Compound, Symmetry, measured, Functional, Remark, Top optical phonon [cm⁻¹]
Ga2AlTe3, C2/m, -, r²SCAN+D4, without LO-TO splitting, 380
MnWO4, P2/c, "highest zone-centre phonon = 885 cm⁻¹ (wolframite, highest Raman-active mode (Ag); infrared modes not listed, Raman spectroscopy)", r²SCAN+U, without LO-TO splitting, 872